DFT results

Task: estimate the evGW@r²SCAN result for aluminum monophosphide (AlP) [P4_2/mnm, #136] (biaxially strained by +3% in the (100) plane, cell otherwise fixed).
Answer: theoretical band gap 2.8 eV
Measurements on unstrained AlP (zincblende, F-43m) find a band gap of 2.45 eV (298 K, indirect).

Q: What does LAK give for Mg3TiIr4 [P4/mmm, #123]?
A: The theoretical band gap is 0.0 eV.

Task: estimate the SOGGA11 result for Ca4AuCu [I422, #97].
Answer: theoretical band gap 0.0 eV

Task: estimate the DFT-LDA result for HfZrO4 [Cmmm].
Answer: theoretical band gap 3.6 eV

Task: estimate the HISS result for AgGaI4 [I-4, #82] (at 3 GPa).
Answer: theoretical band gap 3.3 eV

Task: estimate the SCAN result for ScNbCo4 [F-43m].
Answer: theoretical band gap 0.0 eV

Task: estimate the DFT-LDA result for K4Na2AsBi [P-6m2, #187].
Answer: theoretical band gap 0.2 eV

Q: What does HISS give for Li2CdSnTe2Se2 [Fmm2, #42]?
A: The theoretical band gap is 1.8 eV.

Q: What does HSE give for La2PdPt [Amm2, #38]?
A: The theoretical band gap is 0.0 eV.

Task: estimate the LAK result for NaSr2AcTe2Se2 [P2/m, #10] (uniaxial strain ε = +3% along [010]).
Answer: theoretical band gap 1.8 eV

Q: What does DD-r²SCANH give for rubidium tellurite (Rb2TeO3) [P321, #150] (same cell size and shape as Cs2TeO3)?
A: The theoretical band gap is 6.7 eV.

Q: What does DFT-LDA give for ordered Sn0.25Ge0.75Pb2 [P3m1, #156]?
A: The theoretical band gap is 0.0 eV.

Q: What does GW (G0W0@r²SCAN) give for ordered Mg0.6Zn0.4O [C2/m, #12]?
A: The theoretical band gap is 4.9 eV.

Task: estimate the r²SCAN result for SnO [Pmn21].
Answer: theoretical band gap 1.7 eV
When SnO (P4/nmm) is measured, the band gap is 0.7 eV (indirect, optical absorption).

Task: estimate the HSE result for BeHg2ZnTe4 [R3m] (+2.4% biaxial strain in the (10-10) plane, other dimensions held).
Answer: theoretical band gap 0.6 eV

Task: estimate the MGGAC result for HgBeZn2S2Se2 [P2, #3] (under +3% shear between [001] and [010]).
Answer: theoretical band gap 2.2 eV